WZ GaN(0001) between Zr-terminated ZrB2(0001) plates with no voltage across them, abrupt single-domain model, 8 cation planes across the film, AlB2-type ZrB2 lattice-matched to the film by strain, polarization pointing toward higher plane numbers | r²SCAN+rVV10 (remark: not checked against measurements) | mean cation Bader charge in cation plane 7 1.26 e | mean cation Bader charge in cation plane 8 0.88 e
shorted capacitor of wurtzite Al0.67Sc0.33N (0001) on Pt(111) and under Ti-ended TiN(111), 8 cation planes thick, ordered alloy with zigzag chains of the rarer cation, fcc Pt and rock-salt TiN strained to fit the film, abrupt single-domain model, polarized toward the top interface, planes counted from the interface that the polarization points away from | r²SCAN+rVV10 (remark: not checked against measurements; the top electrode is strained by up to 5.6%) | mean cation Bader charge in cation plane 7 2.23 e | mean cation Bader charge in cation plane 8 1.76 e
(001)-oriented polar orthorhombic Hf0.5Zr0.5O2 (space group Pca2_1) between short-circuited (110)-oriented molybdenum electrodes, 8 cation planes thick, ordered alloy, bcc Mo strained to fit the film, abrupt single-domain model, polarization counted from cubic fluorite, polarized from bottom to top, with one O moved from the film's outermost layer into the electrode at the top interface, one per 79 Å², neutral cell, planes counted from the interface that the polarization points away from | r²SCAN+rVV10 (remark: not checked against measurements) | mean cation Bader charge in cation plane 7 2.66 e | mean cation Bader charge in cation plane 8 2.21 e
short-circuited Cr(001)/BaTiO3(001)/Cr(001) capacitor with a tetragonal P4mm film, 17 cation planes thick, ending in TiO2, bcc Cr strained to fit the film, abrupt single-domain model, planes counted from the interface that the polarization points away from | r²SCAN+rVV10 (remark: not checked against measurements) | mean cation Bader charge in cation plane 7 2.30 e | mean cation Bader charge in cation plane 8 1.56 e | mean cation Bader charge in cation plane 9 2.30 e | mean cation Bader charge in cation plane 10 1.56 e | mean cation Bader charge in cation plane 11 2.30 e | mean cation Bader charge in cation plane 12 1.56 e